Computed values

Within r2SCAN+rVV10, BaCaTe2 [R-3m] is found to have an average volume per atom of 37.3 Å^3/atom.

Within r2SCAN+rVV10, LaKTe₂ [R3̄m, rhombohedral] is found to have a magnetic moment per atom of 0.00 μB per atom.

Within r2SCAN+rVV10, SnCuBaLiS₄ [I4̄, tetragonal] is found to have a magnetic moment per atom of 0.00 μB per atom.

Al₉Ir₂Cs [P6/mmm, hexagonal] was studied in r2SCAN meta-GGA, where its formation energy from the elements equals -0.48 eV/atom.

CuCd15Ge15BiAs32 [P-4] was studied in HSEsol, where its formation energy from the elements equals -0.11 eV/atom.

Within r2SCAN meta-GGA, Pb₃Zr₄C₂ [P6̄m2, hexagonal] is found to have a density of 9.27 g/cm^3, an energy above the convex hull of competing phases of 50 meV per atom, an E_coh of 5.82 eV/atom and a D(EF) of 0.42 per eV per atom.

The (023) surface of AcY₂SeS₃ [Cmcm, orthorhombic] was studied in r2SCAN meta-GGA, where its surface energy γ equals 0.68 J/m^2.

Within r2SCAN meta-GGA, Sc₃₅GeN₃₂ [P4mm, tetragonal] is found to have an average volume per atom of 12.0 Å^3/atom.

In₃DyO₆ [I2₁2₁2₁, orthorhombic] was studied in r2SCAN meta-GGA, where its density equals 7.38 g/cm^3 and its energy above the convex hull of competing phases equals 25 meV per atom.

Within r2SCAN+U, ludwigite-type Ni₂FeO₅B is found to have a maximum atomic magnetic moment μ_max of 3.96 μB, a magnetisation μ0M of 0.41 T and an energy gain of the FM state over the most stable alternative spin configuration of -46 meV per magnetic atom.

Within r2SCAN meta-GGA, Al₃FeNbSc [R3m, rhombohedral] is found to have a density of 4.71 g/cm^3, an energy above the convex hull of competing phases of 57 meV per atom, an E_coh of 4.69 eV/atom and a D(EF) of 0.54 per eV per atom.

Within r2SCAN meta-GGA, the (100) surface of Fe₄LaP₂ [P4₂/mnm, tetragonal] is found to have a surface energy γ of 1.46 J/m^2.

Within r2SCAN meta-GGA, Pt₉Co₂ [P3̄m1, trigonal] is found to have a density of 19.26 g/cm^3, an energy above the convex hull of competing phases of 58 meV per atom, an E_coh of 5.56 eV/atom and a D(EF) of 1.19 per eV per atom.

cesium bismuth double molybdate (CsBiMo₂O₈) [Pccm, orthorhombic] was studied in HSE06 hybrid DFT, where its calculated smallest direct band-gap energy Eg,dir equals 3.55 eV and its calculated band gap including spin-orbit coupling equals 3.26 eV.

CdCa₃Se₄ [Pm3̄m, cubic] was studied in r2SCAN+rVV10, where its calculated band gap equals 0.14 eV.

The (101) surface of Cu₂PoO₄ [I4₁/a, tetragonal] was studied in r2SCAN+U+rVV10 (remark: may be polar), where its surface energy γ equals 1.53 J/m^2.

Within r2SCAN meta-GGA, the (001) surface of MoNbGe₂Sb₂ [Pmma, orthorhombic] is found to have a surface energy γ of 0.67 J/m^2.

Within r2SCAN+rVV10, the (211) surface of aluminium antimonate (AlSbO₄) [I4₁md, tetragonal] (remark: may be polar) is found to have a surface energy γ of 2.08 J/m^2.

CdLi₂SiTe₃Se [Cm, monoclinic] was studied in HSE06+D3, where its calculated smallest direct band-gap energy Eg,dir equals 2.18 eV, its calculated band gap including spin-orbit coupling equals 1.99 eV, its density equals 4.79 g/cm^3 and its energy above the convex hull of competing phases equals 29 meV per atom.

Fe₅Na₄Ge₇O₂₄ [P1, triclinic] was studied in r2SCAN+U, where its shear modulus equals 46 GPa and its tensile modulus equals 116 GPa.

The (112̄0) surface of TaAl₄N₅ [P3m1, trigonal] was studied in r2SCAN meta-GGA, where its surface energy γ equals 2.12 J/m^2.

Zr2MoO6 [P-1] was studied in r2SCAN+U, where its density equals 6.08 g/cm^3 and its energy above the convex hull of competing phases equals 74 meV per atom.

The (201) surface of MnZr₂Ge₂ [P4/mbm, tetragonal] was studied in r2SCAN meta-GGA, where its surface energy γ equals 1.54 J/m^2.

Within r2SCANh, CrRbTe₂ [R3̄m, rhombohedral] is found to have an average volume per atom of 31.2 Å^3/atom.

CdMg₄O₅ [R3̄m, rhombohedral] was studied in HSE06 hybrid DFT, where its average volume per atom equals 10.0 Å^3/atom.

Within r2SCAN meta-GGA, AuPt₃Fe₄ [P4/mmm, tetragonal] is found to have a formation energy from the elements of -0.23 eV/atom.

La4O4SeS2 [Amm2] was studied in r2SCAN+rVV10, where its conduction-band density of states effective mass equals 0.89 m₀, its hole DOS mass equals 1.64 m₀, its smallest splitting between the lowest and next conduction bands near the conduction band minimum equals 0.55 eV, its effective electron mass mn* in the direction of lowest mass equals 0.17 m₀, its heaviest principal electron mass equals 2.73 m₀ and its energy of the lowest opposite-spin conduction state above the conduction band minimum equals 0.00 eV.

RbAlW2O8 [P-3m1] was studied in r2SCAN meta-GGA, where its bulk modulus B equals 39 GPa.

Within r2SCAN+rVV10, KNaNb2Te4 [P-3m1] is found to have an average volume per atom of 26.4 Å^3/atom.

Within r2SCAN+rVV10, the (103) surface of ottemannite Sn2S3 [Pnma] is found to have a surface energy γ of 0.28 J/m^2.

The (101̄) surface of Zr₂Tb₄N₅ [C2/m, monoclinic] was studied in r2SCAN meta-GGA, where its work function φ equals 2.66 eV.

zirconium(IV) telluride (ZrTe₂) [P6₃mc, hexagonal] was studied in r2SCAN+rVV10, where its density equals 6.13 g/cm^3, its energy above the convex hull of competing phases equals -68 meV per atom, its E_coh equals 4.72 eV/atom and its D(EF) equals 0.20 per eV per atom. When ZrTe2 (P-3m1) is measured, the density is 6.38 g/cm³ and the cohesive energy is 4.58 eV per atom (heats of formation).